Calculated properties

MACE-MPA-0 (machine-learned potential) predicts that the neutral yttrium self-interstitial in monoclinic LaYO₃ (#10) (vs. pure elements, 30 atoms/cell) has a defect formation energy of 3.55 eV.

GGA-PBE gives a neutral bismuth monovacancy in cubic KBiF₆ (#206) (vs. pure elements, 32 atoms/cell) (remark: doubtful) a defect formation energy of 14.75 eV.

GGA-PBEsol gives a neutral P vacancy (next to 2 Al and 2 In) in InAl2P3 (Imm2) (30-atom cell, from the pure elements) a defect formation energy of 3.05 eV.

PET-MAD-S 1.6 (machine-learned potential) gives a neutral platinum antisite on the selenium site (site 3 of 5) in a sheet of Pt₃SSe₅ (vs. pure elements, 27 atoms/cell) a defect formation energy of 2.47 eV.

PBE+D3 gives a neutral antimony antisite on the bismuth site (site 1 of 2) in a sheet of Bi₂InSbTe₆ (vs. pure elements, 20 atoms/cell) (remark: doubtful: it includes the strain energy of another functional's geometry) a defect formation energy of 0.21 eV.

PET-OMat-S+D3(BJ) (machine-learned potential) gives a neutral bismuth antisite on the antimony site in triclinic BiSbTe₃ (#2) (vs. pure elements, 30 atoms/cell) a defect formation energy of -0.23 eV.

MS2 predicts that a neutral Ga interstitial in MgSc2Ga2 (P4/mbm) (30-atom cell, from the pure elements) (remark: doubtful: it includes the strain energy of another functional's geometry) has a defect formation energy of 0.66 eV.

PW91 predicts that a neutral Pd interstitial in PdSeS (Pca21) (24-atom cell, from the pure elements) (remark: doubtful: it includes the strain energy of another functional's geometry) has a defect formation energy of 1.12 eV.

LAK gives a neutral Ir vacancy (site 2 of 2) in TiIrO4 (Pmmm) (24-atom cell, from the pure elements) (remark: doubtful: it includes the strain energy of another functional's geometry) a defect formation energy of 5.22 eV.

PET-MAD-S 1.6 (machine-learned potential) gives a neutral lithium monovacancy (site 2 of 2) in monoclinic Li₂Zn (#8) (27-atom supercell, Zn-rich conditions) a defect formation energy of 0.51 eV.

TPSS predicts that a neutral aluminum monovacancy in tetragonal ordered Sc₀.₅Al₀.₅N (#123) (vs. pure elements, 32 atoms/cell) (remark: doubtful: it includes the strain energy of another functional's geometry) has a defect formation energy of 6.38 eV.

GGA-PBE gives the neutral oxygen self-interstitial in quartz (SiO₂) (#154) (27-atom supercell, O-rich conditions) (remark: doubtful: it includes the strain energy of another functional's geometry) a defect formation energy of 2.42 eV.